DFT results

Q: What does r2SCAN+rVV10 with HSE06 band edges give for Pnma TiSi(001) on P63/mmc MnTe(11-20) (remark: this method failed a lab check: a barrier's change between two metals on one substrate)?
A: The φ_Bn is 0.76 eV and the φ_Bp is 0.31 eV.